trigonal Ga$_{3}$Si$_{4}$S$_{3}$ [P$\bar{3}$m1]
functional: optB86b-vdW
volume per atom: 21.5 Å3/atom

cubic CuZnAl [F$\bar{4}$3m], (311) facet
functional: DFT-r2SCAN
γ$_{surf}$: 1.09 J/m²

rhombohedral NaNb$_{4}$C$_{2}$N$_{3}$ [R$\bar{3}$m]
functional: DFT-r2SCAN
D$_{calc}$: 6.69 g/cc
E$_{hull}$ (compound itself excluded from the hull): 64 meV per atom
cohesive energy: 6.51 eV/atom
Fermi-level density of states: 0.24 per eV per atom

Al2 Li2 S3 Se1 [C2], neutral Al vacancy
functional: DFT-r2SCAN
net moment change per monovacancy (ΔM$_{vac}$): 1 μB

cubic Ag$_{3}$Al$_{2}$V$_{3}$O$_{12}$ [Ia$\bar{3}$d]
functional: r²SCAN+rVV10
formation energy from the elements: -2.22 eV/atom

orthorhombic ordered FeGa$_{0.25}$Al$_{0.75}$ [Pmmm]
functional: DFT-r2SCAN
volume per atom: 12.8 Å3/atom

trigonal Al$_{3}$Si$_{2}$AsS$_{2}$ [P3m1]
functional: DFT-HSE06
calculated smallest direct gap: 1.43 eV
calculated band gap in the presence of spin-orbit coupling: 1.25 eV
D$_{calc}$: 2.52 g/cc
E$_{hull}$ (compound itself excluded from the hull): 47 meV per atom

cubic ordered Hg$_{0.5}$Cd$_{0.5}$In$_{2}$Se$_{4}$ [F$\bar{4}$3m]
functional: r²SCAN+rVV10
formation energy from the elements: -0.64 eV/atom

tetragonal In$_{8}$Bi [I4/mmm], (301) facet
functional: r²SCAN+rVV10
workfunction: 3.83 eV

KAgMgSnO4 [P21/m]
functional: DFT-r2SCAN
volume per atom: 13.4 Å3/atom

trigonal La$_{2}$PF$_{2}$ [P$\bar{3}$m1]
functional: DFT-r2SCAN
D$_{calc}$: 5.51 g/cc
E$_{hull}$ (compound itself excluded from the hull): 14 meV per atom
cohesive energy: 5.73 eV/atom
Fermi-level density of states: 0.45 per eV per atom

cubic MgIr [Pm$\bar{3}$m]
functional: r²SCAN+rVV10
magnetization M: 0.00 μ_B/atom

cubic Y$_{3}$BiO$_{6}$ [Ia$\bar{3}$]
functional: DFT-PBEsol
volume per atom: 15.2 Å3/atom

tetragonal copper dinitrate [I4$_{1}$/a]
functional: r²SCAN+rVV10
remark: with most of the surface rearranged
Wulff-averaged surface energy: 0.13 J/m²
area fraction of the dominant facet family in the Wulff shape: 70 %
equilibrium morphology flatness: 1
particle elongation (Gibbs–Wulff construction): 1.17
equilibrium morphology sphericity: 0.80
E$_{form}$ (5 nm NP): -0.356 eV/atom

monoclinic CdIn$_{39}$Bi$_{39}$O [Pm], (001) facet
functional: PET-MAD, on structures that it relaxed and DFT didn't
remark: on the second side of (001)
dissociative adsorption barrier of gas-phase H$_{2}$O (MLIP, on MLIP-relaxed structures): 0.00 eV

tetragonal Rb$_{2}$Rh$_{4}$SiAs$_{3}$ [P4mm]
functional: DFT-r2SCAN
bulk modulus: 50 GPa

orthorhombic Cs$_{6}$K$_{3}$Al$_{3}$H$_{4}$F$_{14}$ [Immm]
functional: DFT-HSE06
calculated smallest direct gap: 5.21 eV
calculated band gap in the presence of spin-orbit coupling: 5.20 eV

rhombohedral ZnNbF$_{6}$ [R$\bar{3}$]
functional: r²SCANh
remark: the magnetic order is undecided
largest atomic magnetic moment: 0.48 μB
net magnetization: 0.00 T
energy of the lowest non-ferromagnetic order relative to the ferromagnetic state: 0.0 meV per magnetic atom

orthorhombic ordered Ba$_{0.5}$Ca$_{0.5}$La$_{3}$Cu$_{2}$N$_{4}$ [Amm2]
functional: DFT-r2SCAN
calculated VBM–CBM gap: 0.00 eV

TlCu2TaS4 [Ama2]
functional: DFT-HSE06
calculated VBM–CBM gap: 2.75 eV

vaterite lutetium orthoborate [C2/c], ion: Cu, by: interstitial, directions: 1
functional: HSE06 (on a learned potential's structures, which DFT didn't relax again where its forces were small, with any size correction from that potential's own relaxations, and in HSE06's lattice)
HSE06-calculated migration energy E$_{m}$ of Cu_i along the easiest route: 1.56 eV

tetragonal CaYPt$_{2}$ [P4/mmm]
functional: DFT-r2SCAN
magnetization M: 0.00 μ_B/atom

rhombohedral Ba$_{2}$CoSi [R3m]
functional: DFT-r2SCAN
magnetization M: 0.00 μ_B/atom

tetragonal CoNi$_{2}$OsIr$_{4}$Pt$_{2}$ [P4/mmm]
functional: DFT-r2SCAN
remark: the magnetic order is undecided
magnetization M: 0.00 μ_B/atom